Within DFT-HSE06, a pair made of a Li substitutional on Mg and a Ga substitutional on Mg (Li_Mg–Ga_Mg) in B1 MgO (charge +1, spin 1/2, about Cs symmetry, nucleus: O with 5 Mg at 2.06 to 2.10 Å and 1 Li at 2.10 Å, 2.98 Å from the atom with the most spin, mean of 2 alike) (remark: HSE06, which gave the structure, may spread the hole too far) is found to have an a_iso(¹⁷O) of -4.55 MHz, an anisotropic ¹⁷O hyperfine coupling constant b (A∥ = a + 2b) of -9.14 MHz, an eQV_zz/h at the ¹⁷O nucleus of -1.05 MHz, an EFG asymmetry parameter η of 0.25, an atomic spin population (Voronoi partitioning) of 0.054 electrons and a spin-up minus spin-down s occupation in the atom's PAW sphere of 0.001 electrons.

Within detailed balance with unit sticking on optB88-vdW//rev-vdW-DF2, CH3F adsorbed on Si-terminated Mo5Si3(110) (remark: the same calculation in rev-vdW-DF2 missed its lab check on binding energies) is found to have a desorption rate constant at 200 °C, log10(k/s⁻¹) of 11.7, a desorption rate constant at 300 °C, log10(k/s⁻¹) of 11.9 and a desorption rate constant at 400 °C, log10(k/s⁻¹) of 12.1.

Within HSE06 on r²SCAN geometries, a Zn atom (bonded to 5 O; 3.81 Å from the defect) at an O vacancy (charge +2; the missing O was bonded to 4 In; nearest metals In at 2.1 Å, In at 2.3 Å, In at 2.5 Å, In at 2.6 Å and In at 3.3 Å) in amorphous In-Zn oxide (In:Zn = 2:1) (remark: such values missed their lab check; a learned potential made the glass; the sign means little, as η is near 1) is found to have a QCC C_Q for Zn-67 of -18.6 MHz.

A Cl atom (bonded to Hf of the surface; accepting 3 H bonds from O) of reacted HCl (split into Cl (on Hf) and H (on O)) on hydroxylated m-HfO2(-111) termination (per nm²: 2.3 terminal OH, 2.3 μ-OH, 2.3 H2O) (coverage 0.76 per nm²) was studied in r²SCAN ΔSCF on r²SCAN+rVV10 geometries (remark: its lab check passed, but had no case like this; other products may be lower), where its E_B(Cl 2p3/2) (adsorbate-free surface E_vac = 0, calibrated to one experimental line) equals 203.37 eV.

Within ωB97X-D3(BJ), AlH(CH3)2 + BBr3 → AlH(CH3)Br + BBr2CH3 (gas-phase ligand exchange) is found to have an Al–C interatomic distance for the bond that reacts in the first reactant of 1.95 angstrom, an Al–C Mayer bond order in the first reactant (reacting bond) of 1.06, a Hirshfeld charge q_Al in reactant 1 of 0.55 e, a B–Br interatomic distance for the bond undergoing reaction in the second reactant of 1.89 angstrom, a Mayer bond order in reactant 2 of the B–Br bond involved in the reaction of 1.38 and a Hirshfeld atomic charge q(B) in the second reactant of 0.09 e.

An O atom (bonded to 2 Ga and 2 Zn; to 2 Ga and 1 Zn without the defect; 3.18 Å from the defect) at an O vacancy (charge 0; the missing O was bonded to 4 Zn; nearest metals Zn at 1.6 Å, Zn at 1.7 Å, Zn at 1.8 Å, Zn at 1.8 Å and Ga at 3.5 Å) in amorphous 1:1:4 indium-gallium-zinc oxide was studied in DFT-r2SCAN (remark: such values missed their lab check; a learned potential made the glass), where its ¹⁷O C_Q equals 4.20 MHz and its EFG asymmetry parameter η equals 0.56.

Within CCSD(T)//ωB97X-D3(BJ), gaseous Ni(N2) (name: (dinitrogen)nickel) (remark: not checked against measurements; a large triples correction; this method's vertical and adiabatic electronic energies are in an impossible order, so at least one is poor) is found to have an adiabatic EA with the anion optimized to a complex of weakly interacting fragments of 0.27 eV.

wurtzite CdS (P63mc) with Cl on 6.25% of the S sites (1.2×10²¹ cm⁻³) (periodic array of neutral dopants, at the undoped r2SCAN+rVV10 lattice, no spin-orbit coupling) was studied in HSE06 on r²SCAN geometries (remark: not checked against measurements), where its rigid-band Fermi level above the CBM of the pristine host at the same electron density equals 1.377 eV and its DOS(E_F) of the pristine host under equivalent rigid-band electron doping equals 2.2e+21 per eV per cm³.

Li on Al's site next to interstitial H in wurtzite AlN (P63mc) (charge 0, spin 1/2, about Cs symmetry, nucleus: Al with 4 N at 1.88 to 1.90 Å, 4.63 Å from the atom with the most spin, mean of 2 alike) was studied in DFT-HSE06, where its ²⁷Al quadrupolar coupling constant equals -2.09 MHz, its EFG asymmetry parameter η equals 0.84, its atomic spin population (Voronoi partitioning) equals 0.003 electrons, its p-orbital spin population in the atom's PAW sphere equals 0.002 electrons and its d-orbital spin population in the atom's PAW sphere equals 0.001 electrons.

Within r²SCAN ΔSCF on r²SCAN+rVV10 geometries, a surface Si atom (bonded to 3 N, and to Br of the adsorbate; 0.2 Å above the adsorbate-free surface's top heavy atom) beside intact adsorbed HBr on bare (10-10)-oriented β-Si3N4 surface (coverage 0.76 per nm²) (remark: its lab check passed, but had no case like this; at best metastable, as a reacted form is lower) is found to have an E_B(Si 2p3/2) (adsorbate-free surface E_vac = 0, calibrated to one experimental line) of 108.26 eV, a silicon 2p3/2 core-electron binding energy shift (ΔCEBE) from the same level in the substrate of 0.87 eV, a Si 2p3/2 BE shift from the substrate line (initial-state part only) of 0.87 eV and a screening component of the substrate-referenced silicon 2p3/2 binding-energy shift of 0.00 eV.

the reaction Al(CH3)3* → Al(CH3)2* + CH3* on Al/Sc-terminated Al3Sc(111) precovered with 8.6 CH3 per nm² (1.16 nm² cell) was studied in rev-vdW-DF2 (remark: this method missed its lab check on clean surfaces' barriers; the barrier may be too high, as the path starts above the reactants' lowest state; it binds differently on the clean surface), where its transition-state energy relative to that on the clean surface, both referenced to the gas phase equals 2.25 eV.

Si-substituted BP (F-43m, P-site dopant fraction 3.12%, dopant concentration 1.3×10²¹ cm⁻³) (periodic array of neutral dopants, at the undoped r2SCAN lattice, no spin-orbit coupling) was studied in LAK on r²SCAN geometries (remark: the same calculation in HSE06 missed its lab check), where its theoretical E_g(charged) − E_g(neutral) for the undoped host with as many holes in jellium equals 0.021 eV, its optical effective mass of the undoped host with the same number of holes in a jellium background equals 0.420 m0 and its unscreened intraband plasma energy ħω_p of the undoped host cell charged with an equal number of holes in jellium equals 2.10 eV.

a cluster of 5 Bi atoms on a single layer of 1T-PtSe2 (unreacted with the surface) was studied in DFT-PBEsol (remark: the same calculation in r2SCAN+rVV10 missed its lab check), where its energy difference between heaped or upright and flat-lying structures (former minus latter) equals -1.03 eV.

Within PBEsol on HSE06 geometries, Rh on Ga's site in wurtzite GaN (P63mc) (charge 0, spin 1, about C3v symmetry, nucleus: Rh with 4 N at 1.99 to 2.07 Å, part of the defect and with the most spin) is found to have an atomic spin population (Voronoi partitioning) of 1.127 electrons.

Within DFT-r2SCAN, a pair made of an Al substitutional on Zn and an Ag substitutional on Zn (Al_Zn–Ag_Zn) in wurtzite ZnO (charge +1, C1 symmetry, local vibrational mode: the 2nd highest of 8, mainly a stretch of O-Al) (remark: its lab check passed, but had no case like this) is found to have a vibrational frequency in the harmonic approximation of 694 cm⁻¹ and a harmonic vibrational frequency with ¹⁸O substituted for ¹⁶O at an O site 1.79 Å from the defect Al atom of 682 cm⁻¹.

Within r²SCAN+rVV10, a rearranged form of hydroxylated tetragonal SrTiO3(001), SrO-ended, with OH that bridge two Sr and lattice OH, after adsorbing 3.3 HCl per nm² (1.21 nm² cell) (remark: a rebuilt layer, which a real surface needn't reach; from a provisional projection) is found to have a mean ICOHP of the intact O–Sr back bonds before modification, for surface O bonded to 1 H of the added atoms of -1.12 eV and a final-state average ICOHP of the unbroken back bonds to Sr of surface O atoms having 1 added H neighbours of -0.75 eV.